Computed values

r2SCAN on HSE06 geometries run on InGaZnO₄ (IGZO) (P2/m, no. 10), Fe_Ga defect, Ga and Zn ordered in rows, charge +1, spin 2, about Cs symmetry, nucleus: Ga with 5 O at 1.87 to 2.15 Å, 3.32 Å from the atom with the most spin, mean of 2 alike (remark: the isotropic part lacks core polarization; in a test radical the isotropic part was over 25% off the all-electron value) finished: isotropic hyperfine parameter a(⁶⁹Ga) = 9.40 MHz, dipolar hyperfine coupling T(⁶⁹Ga) (A∥ = A_iso + 2T) = 0.95 MHz
HSE06 ΔSCF on r2SCAN+rVV10 geometries run on amorphous SiO₂ surface at a coverage of 4.1 OH per nm², surface O atom (bonded to 2 Si, and to Al of the adsorbate; 0.7 Å below the adsorbate-free surface's top heavy atom) beside reacted AlMe3 (split into C2H6Al (on O) and CH3 (on Si)), θ = 0.69 nm⁻² (remark: its lab check passed, but had no case like this; one small patch, and a learned potential made the glass; the surface is metastable, as it has a lower form; other products may be lower) finished: O 1s BE (vs. E_vac of the adsorbate-free surface, one-point calibration to experiment) = 539.25 eV, O 1s BE shift from the substrate signal = 1.08 eV